Computed values

Task: estimate the HSE06 hybrid DFT result for the (11-20) facet of lithium azide (R-3m, rhombohedral) (4.9-Å-thick slab).
Answer: ionization potential 6.6 eV

Q: What does optB86b-vdW give for a nanosheet of Pb3CdSSe3 (Imm2, orthorhombic) (2 ML) (remark: doubtful)?
A: The ionization potential is 4.7 eV.

Task: estimate the TASK result for the (010) facet of BaCuSbSe3 (P21/m, monoclinic) (8.2-Å-thick slab).
Answer: ionization potential 4.0 eV

Task: estimate the DFT (PBEsol) result for the (100) surface of KBH4 (P42/nmc) (11.6 Å film).
Answer: ionization potential 6.4 eV

Task: estimate the WC result for the (100) facet of germanium dioxide (Pna21, orthorhombic) (5.2-Å-thick slab).
Answer: ionization potential 8.1 eV

Task: estimate the DFT-LDA result for the (110) facet of TiRhAs (titanium rhodium arsenide) (F-43m, cubic) (4.1-Å-thick slab).
Answer: ionization potential 4.5 eV

Task: estimate the r2SCAN+rVV10 result for the (010) facet of SrMn2F6 (strontium manganese fluoride) (C2/m, monoclinic) (6.1-Å-thick slab) (remark: not the ground state).
Answer: ionization potential 4.7 eV

Task: estimate the HSEsol result for the (110) facet of orthorhombic lead chloride (7.2-Å-thick slab).
Answer: ionization potential 7.2 eV

Q: What does r2SCAN meta-GGA give for the (11-20) facet of lutetium scandate (P63/mmc, hexagonal) (5.3-Å-thick slab)?
A: The ionization potential is 4.7 eV.

Q: What does EV93 give for the (111) facet of Cs2MnBr6 (cesium manganese bromide) (Fm-3m, cubic) (12.2-Å-thick slab)?
A: The ionization potential is 5.7 eV.

Task: estimate the DFT (PBEsol) result for the (100) facet of dittmarite-type KH2NiPO5 (8.3-Å-thick slab).
Answer: ionization potential 5.0 eV

Task: estimate the r2SCAN meta-GGA result for the (010) facet of HgZn3SSe3 (Cm, monoclinic) (6.0-Å-thick slab).
Answer: ionization potential 5.9 eV

Task: estimate the DFT (PBEsol) result for a (100) film of Na3H2I (about 9 Å thick (on the ordered crystal's own axes), with K for the outermost Na).
Answer: ionization potential 4.0 eV

Q: What does TASK give for the (100) facet of YSc2N3 (yttrium scandium nitride) (Cmcm, orthorhombic) (5.7-Å-thick slab)?
A: The ionization potential is 3.3 eV.

Q: What does rev-vdW-DF2 give for a sheet of Sn3S4Se2 (C2/m) (2 layers)?
A: The ionization potential is 6.3 eV.

Task: estimate the PBEsol+D3 result for a nanosheet of AsSe2 (C2/m, monoclinic) (3 ML).
Answer: ionization potential 5.0 eV

Q: What does DFT-LDA give for the (0001) surface of CdO (P63/mmc) (7.1 Å film)?
A: The ionization potential is 5.6 eV.

Task: estimate the r2SCAN meta-GGA result for a sheet of SnSe2.
Answer: ionization potential 6.4 eV

Q: What does HSE06 hybrid DFT give for the (11-20) surface of CuInS2 (R3m) (9.7 Å film)?
A: The ionization potential is 5.3 eV.
In the lab, CuInS2 (I-42d) shows an ionisation energy of 5.05 eV.

Task: estimate the HISS result for a (100)-oriented film of YAl3O6 (yttrium aluminum oxide) (~10 Å thick, indexed on the ordered crystal's axes, outermost Al replaced by In) (remark: doubtful: the cells may differ in a second way, such as a distortion that only some of them made, so their differences needn't come from the stated change).
Answer: ionization potential 6.1 eV

Q: What does DFT (PBEsol) give for the (010) facet of K2PdS2 (potassium palladium sulfide) (Cmc21, orthorhombic) (17.2-Å-thick slab)?
A: The ionization potential is 3.1 eV.

Task: estimate the DFT-LDA result for the (010) facet of RhAsS (Pca21, orthorhombic) (5.8-Å-thick slab).
Answer: ionization potential 5.1 eV

Task: estimate the r2SCAN meta-GGA result for a (010)-oriented film of ordered GaP0.5As0.5 (thickness ≈ 14 Å, indexed as {11-20} in the underlying hexagonal cell).
Answer: ionization potential 5.1 eV

Task: estimate the HISS result for a (110)-oriented film of ordered Mg0.5Zn0.5Te (thickness of about 11 Å, with substitution of the outermost Te by S).
Answer: ionization potential 6.2 eV